First-principles data

Calculations on trigonal NaLiV2O4 in P-3m1 (on the lattice of NaLiNb2O4) with GW (G0W0 from PBE) yield a theoretical min. direct gap of 1.392 eV.
Calculations on trigonal In3P2Sb in P3m1 with GGA-PBEsol yield a mean atomic volume of 28 Å3/atom.